First-principles data

Calculations on calcium nickel nitride (space group P4<sub>2</sub>/mmc, no. 131) with DFT (r2SCAN) yield a ratio of the highest to the lowest resistivity by direction in r2SCAN of 41.77.